Calculated properties

## cubic BAs (F-43m), Na on B's site
DD-RSH-CAM results
shortest Na–B separation, defect charge -2: 2.30 Å
off-centre displacement of the Na atom at charge -2: 1.72 Å